Calculated properties

- PdSe2, sheet: WC CBM depth below vacuum 4.01 eV